Computed values

With r2SCAN+U, we obtain for orthorhombic CsAgMnO₃ [Pbcm] a magnetic moment of 0.00 μB per atom.
With r2SCAN+U, we obtain for trigonal MnSi₂B₂O₈ [P3̄] a crystal density of 3.33 g/cm3.
Calculations on rhombohedral Mn₅Co₃Sb₄ [R3m] with r²SCAN yield a calculated band-gap energy of 0.00 eV.
Calculations on rhombohedral Mg₂Cd₃Te₅ [R3m] with r²SCAN yield a heat of formation of -0.76 eV/atom.